According to r2SCAN+rVV10, Ag3Au3Ge10P12 (R3m) has a formation energy from the elements of 0.05 eV/atom.

According to Boltzmann equation in the hybrid HSE06, RaNiO$_{3}$ (P6$_{3}$/mmc) (temperature: 300) has an average lattice thermal conductivity at 300 K from the Boltzmann transport equation (HSE06) of 20.78 W/mK, a lowest directional lattice thermal conductivity at 300 K from the Boltzmann transport equation with HSE06 of 1.75 W/mK, a highest-to-lowest directional ratio of lattice thermal conductivity κ$_{l}$ at 300 K obtained by solving the BTE with HSE06 of 33.70, a mode-averaged relative phonon linewidth ⟨Γ/ω⟩ (HSE06 + BTE, 300 K) of 1.90 % and a relative coherence contribution to the lattice thermal conductivity at 300 K (BTE, HSE06) of 1.17 %.

At the r2SCAN level, TlCu$_{4}$S$_{3}$ (P4/mmm) shows a transparency bandwidth above the lowest plasmon energy of 0.38 eV, a hyperbolic bandwidth of 0.27 eV, a C* value in CIELAB colour space of 7, a CIELAB lightness of 61, an a* of -5 and a b* of 6.

At the HSE06 level, CsRbGeCl$_{6}$ (F$\bar{4}$3m) shows a calculated E$_{g}$ of 3.37 eV.

According to r2SCAN, GeB$_{39}$As$_{37}$Te(0001) surface (P3) (remark: may be polar) has a surface energy per unit area of 2.05 J/m^2.

At the PBEsol, with HSE06's band energies level, ZnBe$_{3}$Se$_{4}$ (I$\bar{4}$2m) (carriers: holes) shows a ρ$_{acoustic}$/ρ$_{total}$ for holes, to the nearest 5% of 5 % and a hole DOS effective mass from the HSE06 band structure of 0.59 m0.

At the HSE06 level, K$_{3}$Bi$_{2}$InS$_{6}$ (C2/m) shows a calculated lowest direct bandgap of 2.53 eV.

At the r2SCAN level, In$_{16}$O$_{17}$(001) surface (I$\bar{4}$m2) shows an ionisation energy of 6.47 eV.

According to r2SCAN, barium hexafluorosilicate (R$\bar{3}$m) has a crystal density of 4.44 g/cm3 and a cohesive energy of 5.34 eV/atom. Experimentally, it has a density of 4.29 g/cm³ (294 K).

According to r2SCAN+rVV10, GaAlSe$_{3}$ (R3m) has a bulk modulus K of 40 GPa.

According to r2SCAN, boron oxyfluoride(010) surface (Pca2$_{1}$) has an ionisation energy of 10.88 eV.

According to r2SCAN, BaAl$_{4}$Se$_{7}$(010) surface (Pc) has a surface energy per unit area of 0.49 J/m^2.

According to an independent-particle absorption spectrum (r2SCAN+rVV10, shifted to HSE06's gap), Al$_{6}$(C$_{3}$H$_{8}$N$_{6}$)F$_{20}$·2H$_{2}$O (P1) (gap: HSE06, wavelength: 200, thickness: 500) has a calculated absorption onset offset E$_{onset}$ − E$_{g}$ of 0.06 eV and a birefringence at 200 nm of 1.478.

At the r2SCANh level, ScSbS3 (R3c) shows a calculated E$_{g}$ of 2.33 eV.

At the r2SCAN level, zinc-blende aluminum nitride shows a formation energy from the elements of -1.62 eV/atom. In the lab, AlN (hexagonal, P63mc) shows a formation enthalpy of -318.6 kJ/mol.

According to r2SCAN, Ca4BiSb3 (Pm-3m) has a formation energy from the elements of -0.76 eV/atom.